Calculated properties

With r²SCAN, we obtain for Cs3RbPd2Te4 (space group C2) a mean Cs–neighbor distance (17 nearest neighbors) of 4.256 Å and a mean Rb–neighbor distance (17 nearest neighbors) of 4.250 Å.